DFT results

Crystal	Case	Theory	Remark	Result
the reaction CH3N* → CH2N* + H* on Ni-terminated δ-Ni2Si(100) (axes b < a < c)	-	optB88-vdW//rev-vdW-DF2	the same calculation in rev-vdW-DF2 missed its lab check	forward activation barrier from the adsorbed reactant 0.79 eV
the reaction Co(CO)(NO)* → Co(NO)* + CO* on Co/Si-terminated CoSi(100) precovered with 15.4 Si per nm²	1.17 nm² cell	rev-vdW-DF2	this method missed its lab check on clean surfaces' barriers; the surface itself rearranges; the layer rearranges into a higher form than its reference, and a lower one may exist	forward activation barrier from the adsorbed reactant 1.27 eV
elementary step CH₂C(O)CHC(CH₂)O* + * → CH₂CCHC(CH₂)O* + O* on Mo(111)	-	optB88-vdW//rev-vdW-DF2	the same calculation in rev-vdW-DF2 missed its lab check	forward activation barrier from the adsorbed reactant 0.75 eV
elementary step SiHCl* + * → SiCl* + H* on Ru(0001)	-	r2SCAN+rVV10//rev-vdW-DF2	the same calculation in rev-vdW-DF2 missed its lab check	forward activation barrier from the adsorbed reactant 0.01 eV
surface reaction SiF₃I* → SiF₂I* + F* on the Si-terminated PtSi(011) surface (axes b < a < c)	-	optB88-vdW//rev-vdW-DF2	the same calculation in rev-vdW-DF2 missed its lab check; further bonds break past the saddle	forward activation barrier from the adsorbed reactant 0.83 eV; Ea,app (from the gas-phase reactant) 0.38 eV
reaction AlH3(N(CH3)3)* → AlH3* + N(CH3)3* on Al-terminated γ-TiAl(110)	-	RPBE//rev-vdW-DF2	-	forward activation barrier from the adsorbed reactant 0.82 eV; Ea,app (from the gas-phase reactant) -0.22 eV
reaction Rh(C2H4)2(Cp)* → Rh(cyclo[CCHCHCHCH])(C2H4)2* + H* on Rh(111) precovered with 12.7 H per nm²	periodic surface cell of 1.57 square nanometres	rev-vdW-DF2	this method missed its lab check on clean surfaces' barriers	forward activation barrier from the adsorbed reactant 0.42 eV; ETS(covered) − ETS(clean), both relative to the gas phase 0.17 eV
surface reaction Mo(NH)F(ads) → Mo(NH)(ads) + F(ads) on the Mo/N-terminated (001) plane of β-Mo₂N	-	RPBE//rev-vdW-DF2	-	forward activation barrier from the adsorbed reactant 1.32 eV
dissociation of adsorbed CHCHC into adsorbed CHC and CH on the Si-terminated Mo₃Si(110) surface	-	rev-vdW-DF2	this method missed its lab check	forward activation barrier from the adsorbed reactant 1.69 eV
(CH₃)₃CNH₂(a) → CH₃C(CH₂)(CH₃)NH₂(a) + H(a) on the Ir(111) surface with a preadsorbed fluorine density of 11.6 atoms/nm²	periodic surface cell of 1.03 square nanometres	optB88-vdW//rev-vdW-DF2	the same calculation in rev-vdW-DF2 missed its lab check on clean surfaces' barriers	forward activation barrier from the adsorbed reactant 0.55 eV; ETS(covered) − ETS(clean), both relative to the gas phase -2.12 eV
NCHCHN* → CHCHN* + N* on Al/Ni-terminated NiAl(110)	-	rev-vdW-DF2	this method missed its lab check	forward activation barrier from the adsorbed reactant 1.79 eV
C₂H₂* -> CHC* + H* on RhSi(011) with the MnP structure, Si-terminated, in the b < a < c setting	-	rev-vdW-DF2	this method missed its lab check	forward activation barrier from the adsorbed reactant 1.28 eV; Ea,app (from the gas-phase reactant) -0.91 eV
the reaction Ti(N(CH3)2)2(Cp)* → Ti(N(CH3)2)2* + (Cp)* on Al-terminated Al3Ti(110)	-	optB88-vdW//rev-vdW-DF2	the same calculation in rev-vdW-DF2 missed its lab check; the saddle has no imaginary mode on a rigid slab; a much lower path may exist; DFT didn't follow the whole path	forward activation barrier from the adsorbed reactant 1.74 eV
the reaction Ti(CH3C(CH3)O)* → Ti* + CH3C(CH3)O* on N/Ti-terminated TiN(100)	-	r2SCAN+rVV10//rev-vdW-DF2	the same calculation in rev-vdW-DF2 missed its lab check	forward activation barrier from the adsorbed reactant 2.00 eV
dissociation of adsorbed CHCHCHCHCH into CHCHCCHCH* and H* on Al-terminated θ-CuAl₂(001)	-	r2SCAN+rVV10//rev-vdW-DF2	the same calculation in rev-vdW-DF2 missed its lab check	forward activation barrier from the adsorbed reactant 1.04 eV
reaction SiCH3* → CH3* + Si* on Si-terminated tetragonal MoSi2(112)	-	r2SCAN+rVV10//rev-vdW-DF2	the same calculation in rev-vdW-DF2 missed its lab check; the surface itself rearranges	forward activation barrier from the adsorbed reactant 1.13 eV
reaction SiH2OC(CH3)(CHC(CH3)(O))* → acac* + SiH2* on Ni/Si-terminated NiSi(010) (axes b < a < c)	acac: acetylacetonate	rev-vdW-DF2	this method missed its lab check	forward activation barrier from the adsorbed reactant 0.12 eV
the reaction CH2OH* → CHOH* + H* on Cu(111)	-	RPBE//rev-vdW-DF2	-	forward activation barrier from the adsorbed reactant 0.82 eV
Al(CH₃)F* → Al(CH₃)* + F* on Al/Rh-terminated RhAl(110)	-	RPBE//rev-vdW-DF2	-	forward activation barrier from the adsorbed reactant 0.70 eV
dissociation of adsorbed HfHN into adsorbed HfN and H on Hf/N-terminated HfN(100)	-	r2SCAN+rVV10//rev-vdW-DF2	the same calculation in rev-vdW-DF2 missed its lab check; the program warned about an electronic state	forward activation barrier from the adsorbed reactant 0.87 eV
the reaction SiH2F2* → SiHF2* + H* on Si/Ti-terminated C54-TiSi2(131) (axes a < b < c)	-	r2SCAN+rVV10//rev-vdW-DF2	the same calculation in rev-vdW-DF2 missed its lab check	forward activation barrier from the adsorbed reactant 0.04 eV; Ea,app (from the gas-phase reactant) -1.34 eV
isomerization of the cyclic adsorbate cyclo[CCHCHCHCH]* to ring-opened CHCHCHCHC* on Ni(111)	-	optB88-vdW//rev-vdW-DF2	the same calculation in rev-vdW-DF2 missed its lab check	forward activation barrier from the adsorbed reactant 0.65 eV
Al(CH₃)₃Cl* → Al(CH₃)₃* + Cl* on Al/Ir-terminated IrAl(110)	-	r2SCAN+rVV10//rev-vdW-DF2	the same calculation in rev-vdW-DF2 missed its lab check; further bonds break past the saddle	forward activation barrier from the adsorbed reactant 0.12 eV
reaction (Cp)* → cyclo[CCHCHCHCH]* + H* on Ru/Si-terminated CsCl-type RuSi(110)	-	RPBE//rev-vdW-DF2	the barrier may be too low, as DFT didn't follow the whole path	forward activation barrier from the adsorbed reactant 1.02 eV
the reaction CH3C(CH2)(CH3)N* → CH3C(CH2)CH3* + N* on W(110)	-	rev-vdW-DF2	this method missed its lab check	forward activation barrier from the adsorbed reactant 0.71 eV
elementary step PF₂* + * → PF* + F* on Co(0001)	-	RPBE//rev-vdW-DF2	-	forward activation barrier from the adsorbed reactant 0.88 eV
Cl atom transfer from adsorbed RuCl₂(CO) to the Al-terminated RuAl(100) surface, leaving RuCl(CO)*	-	r2SCAN+rVV10//rev-vdW-DF2	the same calculation in rev-vdW-DF2 missed its lab check	forward activation barrier from the adsorbed reactant 0.21 eV
N atom transfer from adsorbed HCN to the Si-terminated Mo₅Si₃(110) surface, leaving CH*	-	r2SCAN+rVV10//rev-vdW-DF2	the same calculation in rev-vdW-DF2 missed its lab check	forward activation barrier from the adsorbed reactant 0.88 eV; Ea,app (from the gas-phase reactant) -0.89 eV
H-loss step H₂O* → OH* + H* on the ScSi(010) slab (Sc/Si-terminated, bulk cell edges c < a < b)	-	RPBE//rev-vdW-DF2	-	forward activation barrier from the adsorbed reactant 0.64 eV; Ea,app (from the gas-phase reactant) 0.13 eV
the reaction (CH3)3CNH* → (CH3)3CN* + H* on Si-terminated tetragonal WSi2(112)	-	RPBE//rev-vdW-DF2	-	forward activation barrier from the adsorbed reactant 1.93 eV
H atom transfer from adsorbed SiHI₃ to the Si-terminated TaSi₂(101̄2) surface, leaving SiI₃*	-	optB88-vdW//rev-vdW-DF2	the same calculation in rev-vdW-DF2 missed its lab check	forward activation barrier from the adsorbed reactant 0.19 eV; Ea,app (from the gas-phase reactant) -0.58 eV
CH₂OH* → HCHO* + H* on Co/Si-terminated CoSi₂(110)	-	rev-vdW-DF2	this method missed its lab check	forward activation barrier from the adsorbed reactant 0.38 eV